When In7V8WO32 (C2/m) is calculated with r²SCAN (remark: the magnetic order is undecided), the net spin moment is 0.06 Bohr magnetons per atom.

We ran r²SCAN on Pm2SeO6 (P21/c) and found that its ε_elec from r2SCAN is 3.90.